First-principles data

r2SCAN run on InGaZnO4 (amorphous, quench rate = 3 K/ps), Zn atom (bonded to 5 O; 2.59 Å from the defect) at interstitial H (charge -1; as a hydroxyl; nearest metals Zn at 2.3 Å, Zn at 2.6 Å, Zn at 2.6 Å, In at 2.7 Å and Zn at 2.9 Å) (remark: not checked against measurements; a learned potential made the glass; metals trap two of the electrons, and in HSE06 such forms are almost never as stable as charge +1; includes a lasting rearrangement of the glass; without the cell's charged background, about 0.2 eV higher per unit of positive charge; with the core hole its sign may differ) finished: initial-state Zn 1s binding energy relative to the average for zinc in the defect-free film = 0.09 eV, change in the atom's initial-state Zn 1s binding energy on introducing the defect = 0.32 eV